Simulation summary

Compound  Space group  System  Method  Remark  Result
LaB3O6  C2/c  interstitial B  HSE06 hybrid DFT  further charges may be stable  (3+/+) level relative to the valence band maximum 3.31 eV; (3+/+) level's depth below the conduction band minimum 4.08 eV; (+/-) level relative to the valence band maximum 4.34 eV; (+/-) level's depth below the conduction band minimum 3.05 eV; (-/2-) level relative to the valence band maximum 6.06 eV; (-/2-) level's depth below the conduction band minimum 1.33 eV
CrCo2  Cmcm, No. 63  -  r2SCAN meta-GGA  -  Curie–Weiss temperature -436 K
buetschliite (K2Ca(CO3)2)  -  evaluated at temperature T = 300 K  r2SCAN meta-GGA  -  upper cut-off frequency enclosing 90% of the integrated spectral thermal conductivity κ(ω) 204 cm⁻¹
CaCuScTe3  P2_1/m, No. 11  -  HSE06+SOC  -  Seebeck coefficient S (undoped, DOS scattering, 300 K) 379 μV K⁻¹; Seebeck coefficient S (undoped, DOS scattering, 600 K) -5 μV K⁻¹